Calculated properties

When Ni-doped Cu Σ5 (310)[001] symmetric tilt grain boundary (fcc) (substituting for Cu 1.1 Å from the boundary plane, one solute atom per 0.81 nm²) is calculated with r2SCAN meta-GGA (remark: this method missed its lab check), the solute segregation energy, referenced to a substitutional site in bulk Cu (negative values favour segregation) is 0.14 eV.